Computed values

compound & space group & system & functional & remark & relative energy vs. the P3m1 ordering with 40% heteroatomic pairs [meV per atom] \\
\hline
ordered CdS$_{0.25}$Se$_{0.5}$Te$_{0.25}$ & P3m1 & ordering with P3m1 symmetry, 10% of pairs unlike & SCAN & doubtful: it includes the strain energy of another functional's geometry & -0.592 \\
In2GaAlN4 & P3m1 & P3m1 order with 20% unlike pairs & DFT-LDA & doubtful: it includes the strain energy of another functional's geometry & 1.025 \\
Ga2TeSe & P-6m2 & P-6m2 order with 30% unlike pairs & PBE+D3(BJ) & - & -0.580 \\